Simulation summary

Formula; Symmetry; System; Method; Defect formation energy [eV]
Sc2In3Ga3N8; Cm; neutral In-on-Ga antisite (site 2 of 3), 32-atom cell, from the pure elements; r2SCAN+D3(BJ)-ATM; 0.9